First-principles data

MgTaIr2 (P4/mmm), (110) surface, 4.2 Å film by vdW-DF3-opt1 (remark: doubtful: it includes the strain energy of another functional's geometry) -> surface energy 2.20 J/m²
Ta4NbW (No. 123), (110) facet, 9.2 Å film by TM (remark: doubtful: it includes the strain energy of another functional's geometry) -> surface energy 2.89 J/m²